Calculated properties

Q: What does PBEsol+DMFT give for Ta2Nb2C3 (R3m)?
A: The largest screened d-shell local moment in the paramagnetic phase is 0.045 μB, the instantaneous d-shell moment (maximum over sites) is 1.665 μB and the QP mass enhancement is 1.041.

Task: estimate the PBEsol+DMFT result for tetragonal RbMnSe2 (rubidium manganese selenide) (I-4m2).
Answer: largest screened d-shell local moment in the paramagnetic phase 3.937 μB and instantaneous d-shell moment (maximum over sites) 4.077 μB

Task: estimate the PBEsol+DMFT result for TaNb2Au6 (R-3m).
Answer: largest screened d-shell local moment in the paramagnetic phase 0.097 μB, instantaneous d-shell moment (maximum over sites) 1.765 μB and QP mass enhancement 1.082

Task: estimate the PBEsol+DMFT result for cubic MnGa4 intermetallic (Im-3m) (+2% biaxial strain in the (001) plane, other dimensions held).
Answer: largest screened d-shell local moment in the paramagnetic phase 0.749 μB, instantaneous d-shell moment (maximum over sites) 2.054 μB and QP mass enhancement 1.776

Task: estimate the PBEsol+DMFT result for orthorhombic Ru5Ga intermetallic (Cmmm) (on the lattice of Fe5Ga).
Answer: largest screened d-shell local moment in the paramagnetic phase 0.121 μB, instantaneous d-shell moment (maximum over sites) 1.557 μB and QP mass enhancement 1.189

Q: What does PBEsol+DMFT give for orthorhombic TaCo2Al2 intermetallic (Fmmm)?
A: The largest screened d-shell local moment in the paramagnetic phase is 0.697 μB, the instantaneous d-shell moment (maximum over sites) is 1.510 μB and the QP mass enhancement is 2.272.

Task: estimate the PBEsol+DMFT result for TiNi2Sn (Fm-3m).
Answer: largest screened d-shell local moment in the paramagnetic phase 0.115 μB, instantaneous d-shell moment (maximum over sites) 1.621 μB and QP mass enhancement 1.287

Task: estimate the PBEsol+DMFT result for cubic Nb3W intermetallic (Pm-3n).
Answer: largest screened d-shell local moment in the paramagnetic phase 0.085 μB, instantaneous d-shell moment (maximum over sites) 1.728 μB and QP mass enhancement 1.072

Task: estimate the PBEsol+DMFT result for cubic TaV2Ru intermetallic (F-43m).
Answer: largest screened d-shell local moment in the paramagnetic phase 0.294 μB, instantaneous d-shell moment (maximum over sites) 1.882 μB and QP mass enhancement 1.251

Q: What does PBEsol+DMFT give for monoclinic MgVO2 (magnesium vanadium oxide) (C2/m) (+1% uniaxial strain along [100])?
A: The largest screened d-shell local moment in the paramagnetic phase is 2.887 μB and the instantaneous d-shell moment (maximum over sites) is 2.966 μB.

Task: estimate the PBEsol+DMFT result for monoclinic NiPt3Al intermetallic (Cm).
Answer: largest screened d-shell local moment in the paramagnetic phase 0.284 μB, instantaneous d-shell moment (maximum over sites) 1.038 μB and QP mass enhancement 1.387

Task: estimate the PBEsol+DMFT result for tetragonal VCrBa2SO5 (I4mm) (remark: not the ground state).
Answer: largest screened d-shell local moment in the paramagnetic phase 2.959 μB and instantaneous d-shell moment (maximum over sites) 3.145 μB

Q: What does PBEsol+DMFT give for trigonal V2W4CN (P-3m1) (on the lattice of Ti4V2CN)?
A: The largest screened d-shell local moment in the paramagnetic phase is 0.512 μB, the instantaneous d-shell moment (maximum over sites) is 1.975 μB and the QP mass enhancement is 1.323.

Q: What does PBEsol+DMFT give for MnAlPb (I4mm)?
A: The largest screened d-shell local moment in the paramagnetic phase is 2.991 μB and the instantaneous d-shell moment (maximum over sites) is 3.249 μB.

Task: estimate the PBEsol+DMFT result for orthorhombic Hf2ZrTa3Mn6 intermetallic (Cmmm).
Answer: largest screened d-shell local moment in the paramagnetic phase 0.312 μB, instantaneous d-shell moment (maximum over sites) 1.859 μB and QP mass enhancement 1.359

Task: estimate the PBEsol+DMFT result for cubic Ti2Rh intermetallic (Fd-3m).
Answer: largest screened d-shell local moment in the paramagnetic phase 0.299 μB, instantaneous d-shell moment (maximum over sites) 1.665 μB and QP mass enhancement 1.274

Task: estimate the PBEsol+DMFT result for ω-iron.
Answer: largest screened d-shell local moment in the paramagnetic phase 1.902 μB, instantaneous d-shell moment (maximum over sites) 2.457 μB and QP mass enhancement 4.675

Q: What does PBEsol+DMFT give for tetragonal LaCuMnGe2 (lanthanum copper manganese germanide) (I-4m2)?
A: The largest screened d-shell local moment in the paramagnetic phase is 3.152 μB and the instantaneous d-shell moment (maximum over sites) is 3.376 μB.

Q: What does PBEsol+DMFT give for rhombohedral AuCrS2 (gold chromium sulfide) (R-3m) (-1% biaxial strain in the (10-10) plane)?
A: The largest screened d-shell local moment in the paramagnetic phase is 3.106 μB and the instantaneous d-shell moment (maximum over sites) is 3.316 μB.

Task: estimate the PBEsol+DMFT result for WC-type niobium nitride (P-6m2) (at 7.5 GPa).
Answer: largest screened d-shell local moment in the paramagnetic phase 0.038 μB, instantaneous d-shell moment (maximum over sites) 1.567 μB and QP mass enhancement 1.074

Q: What does PBEsol+DMFT give for ReVS3Te (P3m1)?
A: The largest screened d-shell local moment in the paramagnetic phase is 0.753 μB, the instantaneous d-shell moment (maximum over sites) is 1.979 μB and the QP mass enhancement is 1.532.

Task: estimate the PBEsol+DMFT result for Y2RuNiZn (Imm2).
Answer: largest screened d-shell local moment in the paramagnetic phase 0.072 μB, instantaneous d-shell moment (maximum over sites) 1.446 μB and QP mass enhancement 1.128

Task: estimate the PBEsol+DMFT result for rhombohedral Ni5AuSn6 intermetallic (R-3) (-1.5% biaxial strain in the (0001) plane).
Answer: largest screened d-shell local moment in the paramagnetic phase 0.074 μB, instantaneous d-shell moment (maximum over sites) 0.969 μB and QP mass enhancement 1.207

Q: What does PBEsol+DMFT give for trigonal Ni3Co4Ge2 (nickel cobalt germanide) (P-3m1)?
A: The largest screened d-shell local moment in the paramagnetic phase is 0.733 μB, the instantaneous d-shell moment (maximum over sites) is 1.536 μB and the QP mass enhancement is 2.107.

Q: What does PBEsol+DMFT give for cubic V3As (vanadium arsenide) (Pm-3n) (on the lattice of V3P)?
A: The largest screened d-shell local moment in the paramagnetic phase is 0.114 μB, the instantaneous d-shell moment (maximum over sites) is 1.833 μB and the QP mass enhancement is 1.232.

Q: What does PBEsol+DMFT give for Fe2PtPd (P4/mmm) (+0.8% biaxial strain in the (001) plane)?
A: The largest screened d-shell local moment in the paramagnetic phase is 2.761 μB and the instantaneous d-shell moment (maximum over sites) is 2.925 μB.

Task: estimate the PBEsol+DMFT result for ThCr2Si2-type Co2SrSi2.
Answer: largest screened d-shell local moment in the paramagnetic phase 0.105 μB, instantaneous d-shell moment (maximum over sites) 1.353 μB and QP mass enhancement 1.208

Task: estimate the PBEsol+DMFT result for Heusler GaMnCo2 (+2% biaxial strain in the (111) plane).
Answer: largest screened d-shell local moment in the paramagnetic phase 3.363 μB and instantaneous d-shell moment (maximum over sites) 3.561 μB

Task: estimate the PBEsol+DMFT result for monoclinic Sn2VSe4Te2 (C2/m) (remark: not the ground state).
Answer: largest screened d-shell local moment in the paramagnetic phase 1.764 μB, instantaneous d-shell moment (maximum over sites) 2.391 μB and QP mass enhancement 2.305

Q: What does PBEsol+DMFT give for tetragonal SrMnGe (strontium manganese germanide) (P4/nmm) (+1% uniaxial strain along [001])?
A: The largest screened d-shell local moment in the paramagnetic phase is 2.567 μB and the instantaneous d-shell moment (maximum over sites) is 3.004 μB.

Task: estimate the PBEsol+DMFT result for tetragonal CuNi2Si (copper nickel silicide) (P4/mmm).
Answer: largest screened d-shell local moment in the paramagnetic phase 0.061 μB, instantaneous d-shell moment (maximum over sites) 0.978 μB and QP mass enhancement 1.223

Task: estimate the PBEsol+DMFT result for MgNiPdAl (I4/mmm).
Answer: largest screened d-shell local moment in the paramagnetic phase 0.070 μB, instantaneous d-shell moment (maximum over sites) 0.898 μB and QP mass enhancement 1.140